Task: estimate the SCAN+rVV10 result for HgGe₂S₂(112̄0) surface (space group No. 166) (3.6 Å thick film).
Answer: ionization potential 5.41 eV

Q: What does r2SCAN+rVV10 give for the (110) surface of In2GaAlSe6 (space group C2/c) (8.7 Å film)?
A: The ionization potential is 6.05 eV.

Task: estimate the HSE06 result for Zn₂PAt(1 1 0) surface (space group No. 122) (8.5 Å thick film).
Answer: ionization potential 6.15 eV

Q: What does HSE06 give for SrAu₂SiSe₄(0 1 0) surface (space group No. 23) (7.7 Å thick film)?
A: The ionization potential is 6.13 eV.

Task: estimate the PBEsol result for the (010) surface of SrWGaO5 (space group C2/c) (9.1 Å film).
Answer: ionization potential 5.62 eV

Q: What does PBEsol give for CdO(1 0 1) surface (space group No. 87) (10.4 Å thick film)?
A: The ionization potential is 5.77 eV.

Q: What does BLYP give for MgCd₂SSe₂(0 1 0) surface (space group No. 71) (11.0 Å thick film)?
A: The ionization potential is 4.90 eV.

Q: What does PBEsol give for AlNbO₄(0 1 0) surface (space group No. 18) (9.9 Å thick film)?
A: The ionization potential is 6.61 eV.

Q: What does HSE06 give for the (11-20) surface of ZnInAsSe (space group R3m) (16.7 Å film)?
A: The ionization potential is 5.57 eV.

Task: estimate the r2SCAN+rVV10 result for the (11-20) surface of HgZn3S4 (space group P3m1) (3.9 Å film).
Answer: ionization potential 6.27 eV

Task: estimate the r2SCAN result for ordered InP₀.₅As₀.₅(0 1 0) surface (space group No. 8) (4.2 Å thick film).
Answer: ionization potential 5.46 eV

Q: What does BLYP give for an isolated sheet of GaSF?
A: The ionization potential is 8.18 eV.

Q: What does r2SCAN give for a sheet of MgV2O2F8?
A: The ionization potential is 10.24 eV.

Task: estimate the r2SCAN result for the (010) surface of InGa4Sb5 (space group Imm2) (10.9 Å film).
Answer: ionization potential 4.62 eV

Q: What does HSE06 give for the (11-20) surface of Pb2SeTe (space group R3m) (8.7 Å film)?
A: The ionization potential is 5.09 eV.

Q: What does r2SCAN+D3(BJ)-ATM give for tetragonal zircon BiVO₄(1 0 0) surface (space group No. 141) (3.7 Å thick film)?
A: The ionization potential is 7.72 eV.